First-principles data

With r2SCAN, we obtain for Ag₄Al₃ (C2/m, No. 12) a lightness (L*) of 88, a CIE a* of 1, a b* of 2 and a C*_ab of 2.
Calculations on La3Te4 (I-43d) with r²SCAN+rVV10 yield a lightness (L*) of 65, a CIE a* of -6, a b* of 0.00 and a C*_ab of 6.
Calculations on Pd2AgAl3 (P4/mmm) with r2SCAN yield a lightness (L*) of 76, a CIE a* of -2, a b* of -3 and a C*_ab of 3.
With r2SCAN, we obtain for Zr3TiCu2 (P4mm) a lightness (L*) of 82, a CIE a* of -1, a b* of -4 and a C*_ab of 4.
With r2SCAN, we obtain for La3Zr7Ir4 (C2/m) a lightness (L*) of 77, a CIE a* of 2, a b* of 6 and a C*_ab of 6.
Calculations on Pd₃AgAu₄ (I4/mmm, No. 139) with r2SCAN yield a lightness (L*) of 80, a CIE a* of 2, a b* of 7 and a C*_ab of 7.
Calculations on Sc₂Pt₄InSi (Amm2, No. 38) with r2SCAN yield a lightness (L*) of 75, a CIE a* of -1, a b* of 6 and a C*_ab of 6.
Calculations on Sr₂AuSn₃ (Cm, No. 8) with r2SCAN yield a lightness (L*) of 79, a CIE a* of -2, a b* of -2 and a C*_ab of 3.
Calculations on Sr₃MgCu₃ (Cmcm, No. 63) with r2SCAN yield a lightness (L*) of 88, a CIE a* of -4, a b* of 10 and a C*_ab of 11.
Calculations on YbGa₂ (P6/mmm, No. 191) with r2SCAN yield a lightness (L*) of 80, a CIE a* of -6, a b* of 0.00 and a C*_ab of 6.
Calculations on Ca₂MgZn₂ (C2/c, No. 15) with r2SCAN yield a lightness (L*) of 92, a CIE a* of -2, a b* of 6 and a C*_ab of 6.
Calculations on Ca₂RhPtSn₄ (Amm2, No. 38) with r2SCAN yield a lightness (L*) of 76, a CIE a* of -1, a b* of 0.00 and a C*_ab of 1.
With r2SCAN, we obtain for SrYPd2Ga2 (P-3m1) a lightness (L*) of 82, a CIE a* of 0.00, a b* of 15 and a C*_ab of 15.
With r²SCAN+rVV10, we obtain for La4Ir2Ag (R-3m) a lightness (L*) of 73, a CIE a* of 6, a b* of 9 and a C*_ab of 11.
With r2SCAN, we obtain for TiCr3Ge2C2 (P3m1) a lightness (L*) of 76, a CIE a* of 1, a b* of 0.00 and a C*_ab of 1.
Calculations on Cu6Ga6Sn (Immm) with r2SCAN yield a lightness (L*) of 90, a CIE a* of -1, a b* of 1 and a C*_ab of 2.
With r2SCAN, we obtain for SrMgAl (C2/m, No. 12) a lightness (L*) of 82, a CIE a* of 1, a b* of -1 and a C*_ab of 2.
With r2SCAN, we obtain for Ni₃RuGa₄ (P4/mmm, No. 123) a lightness (L*) of 76, a CIE a* of 0.00, a b* of 11 and a C*_ab of 11.
Calculations on Ni₈Al₂Sb (C2/m, No. 12) with r2SCAN yield a lightness (L*) of 80, a CIE a* of 0.00, a b* of 10 and a C*_ab of 10.
Calculations on Mg2Pd3Si (R-3m) with r2SCAN yield a lightness (L*) of 83, a CIE a* of 0.00, a b* of 7 and a C*_ab of 7.
Calculations on Ba₂InAl₄Ge₃ (P4̄m2, No. 115) with r2SCAN yield a lightness (L*) of 80, a CIE a* of 0.00, a b* of 0.00 and a C*_ab of 1.
Calculations on ZrNi3P2 (C2/m) with r2SCAN yield a lightness (L*) of 75, a CIE a* of -1, a b* of 3 and a C*_ab of 3.
Calculations on SrPdZn (P6̄m2, No. 187) with r2SCAN yield a lightness (L*) of 82, a CIE a* of -7, a b* of 10 and a C*_ab of 12.
With r2SCAN, we obtain for Zr₂Ir₃Si₅ (Ibam, No. 72) a lightness (L*) of 74, a CIE a* of 1, a b* of 2 and a C*_ab of 2.